Computed values

At the RPBE on r²SCAN geometries level, P at an Ta site in a-Ta50Si20N30 (averaged over sites) (remark: not checked against measurements; a learned potential made the glass; some hops don't start from their lowest state; some hops differ from the host atom's; only 2 sites gave a value; sites were chosen for an easy hop of the host's atom) shows an Eb(solute–V_Ta), neighbouring pair, positive for attraction of 0.09 eV and a difference in vacancy-mediated diffusion activation energy from Ta self-diffusion, taken as barrier difference less vacancy binding energy of -1.54 eV. According to RPBE on r²SCAN geometries, Li at an Ta site in a-TaC (averaged over sites) (remark: not checked against measurements; a learned potential made the glass; some hops don't start from their lowest state; only 2 sites gave a value; sites were chosen for an easy hop of the host's atom) has an Eb(solute–V_Ta), neighbouring pair, positive for attraction of -0.12 eV. According to RPBE on r²SCAN geometries, Nb at an Ta site in a-Ta50N32O18 (averaged over sites) (remark: not checked against measurements; a learned potential made the glass; sites were chosen for an easy hop of the host's atom) has an Eb(solute–V_Ta), neighbouring pair, positive for attraction of -0.10 eV, a vacancy-mediated migration barrier into an adjacent Ta vacancy of 1.34 eV and a difference in vacancy-mediated diffusion activation energy from Ta self-diffusion, taken as barrier difference less vacancy binding energy of 0.03 eV. According to r²SCAN, Sb at an Ta site in a-Ta39Al14N47 (averaged over sites) (remark: not checked against measurements; a learned potential made the glass; some hops don't start from their lowest state; some hops differ from the host atom's; sites were chosen for an easy hop of the host's atom) has an Eb(solute–V_Ta), neighbouring pair, positive for attraction of -0.28 eV and a difference in vacancy-mediated diffusion activation energy from Ta self-diffusion, taken as barrier difference less vacancy binding energy of -0.15 eV. According to PBEsol on r²SCAN geometries, Y on Ta's site in amorphous Ta39Al14N47 (mean over sites) (remark: not checked against measurements; a learned potential made the glass; some hops don't start from their lowest state; sites were chosen for an easy hop of the host's atom) has an Eb(solute–V_Ta), neighbouring pair, positive for attraction of 0.18 eV, a vacancy-mediated migration barrier into an adjacent Ta vacancy of 0.88 eV and a difference in vacancy-mediated diffusion activation energy from Ta self-diffusion, taken as barrier difference less vacancy binding energy of -1.09 eV. At the r²SCAN level, Si at an Ta site in a-TaN (averaged over sites) (remark: not checked against measurements; a learned potential made the glass; only 2 sites gave a value; sites were chosen for an easy hop of the host's atom) shows an Eb(solute–V_Ta), neighbouring pair, positive for attraction of 0.28 eV and a difference in vacancy-mediated diffusion activation energy from Ta self-diffusion, taken as barrier difference less vacancy binding energy of -1.29 eV. According to RPBE on r²SCAN geometries, Cu at an Ta site in a-TaB2 (averaged over sites) (remark: not checked against measurements; a learned potential made the glass; some hops differ from the host atom's; only 2 sites gave a value; sites were chosen for an easy hop of the host's atom) has an Eb(solute–V_Ta), neighbouring pair, positive for attraction of -0.01 eV. According to RPBE on r²SCAN geometries, Zr at an Ta site in a-Ta50N32O18 (averaged over sites) (remark: not checked against measurements; a learned potential made the glass; sites were chosen for an easy hop of the host's atom) has an Eb(solute–V_Ta), neighbouring pair, positive for attraction of 0.30 eV, a vacancy-mediated migration barrier into an adjacent Ta vacancy of 0.80 eV and a difference in vacancy-mediated diffusion activation energy from Ta self-diffusion, taken as barrier difference less vacancy binding energy of -0.96 eV. At the r²SCAN level, Ag at an Ta site in a-Ta4N (averaged over sites) (remark: not checked against measurements; a learned potential made the glass; only 2 sites gave a value; sites were chosen for an easy hop of the host's atom) shows an Eb(solute–V_Ta), neighbouring pair, positive for attraction of 0.09 eV. According to PBEsol on r²SCAN geometries, Mg on Ta's site in amorphous Ta50N32O18 (mean over sites) (remark: not checked against measurements; a learned potential made the glass; sites were chosen for an easy hop of the host's atom) has an Eb(solute–V_Ta), neighbouring pair, positive for attraction of 0.04 eV and a difference in vacancy-mediated diffusion activation energy from Ta self-diffusion, taken as barrier difference less vacancy binding energy of -1.12 eV.